When a Sb atom (in C2H5OSb; bonded to O, and to 2 O of the surface) of the adsorbed product of the step O-H* + O-Sb(OEt)2* → (O)2Sb(OEt)* + EtOH (earlier: Sb(OEt)3 binds at O-H and loses OEt as EtOH) on non-crystalline SiO₂ carrying 4.1 OH per nm² of surface (0.69 nm⁻² coverage) is calculated with HSE06 ΔSCF on r2SCAN+rVV10 geometries (remark: not checked against measurements; one small patch, and a learned potential made the glass; the surface is metastable, as it has a lower form; the product may have lower forms; less sure, as electrons probably drifted into a level that the hole pulls down), the core-level Sb 3d5/2 binding-energy shift (relative to Sb bonded to 3 O in gaseous Sb(OEt)3) is 0.52 eV.